Calculated properties

CrWB in Pnma was studied in r2SCAN, where its elastic constant (C44) equals 245 GPa, its elastic constant (C55) equals 165 GPa and its elastic constant (C66) equals 241 GPa.
Within r2SCAN, ScVO8Se2 in P21/c is found to have an elastic constant (C11) of 69.6 GPa, an elastic constant (C12) of 18.6 GPa, an elastic constant (C13) of 16.0 GPa, an elastic constant (C22) of 77.1 GPa, an elastic constant (C23) of 23.5 GPa and an elastic constant (C33) of 74.9 GPa.
Ta2K3AsS11 in Cc was studied in r2SCAN, where its elastic constant (C46) equals -1.4 GPa.
Within r2SCAN, AuIr4La2Ge3 in P-4m2 is found to have an elastic constant (C11) of 205 GPa, an elastic constant (C12) of 129 GPa, an elastic constant (C13) of 138 GPa, an elastic constant (C33) of 222 GPa, an elastic constant (C44) of 40.6 GPa and an elastic constant (C66) of 54.6 GPa.